Simulation summary

Q: What does LDA give for the tetragonal (P42/nmc) phase of ZrO₂ doped with La on 18.8% of cation sites, with 4.69% of the O sites vacant for charge compensation (fully relaxed, single Zr₂₆La₆O₆₁ SQS) (remark: not checked against measurements; the tetragonal cell is distorted, and is tetragonal only on average; nearer to cubic than to tetragonal)?
A: The ⟨ε∞⟩ is 5.36.

Q: What does r²SCAN+rVV10 give for w-ZnO with 4.17% La and 2.08% compensating vacancies on the cation sublattice (fully relaxed, single Zn₄₅La₂O₄₈ SQS) (remark: not checked against measurements)?
A: The kt2 (electromechanical coupling) is 10.1 %.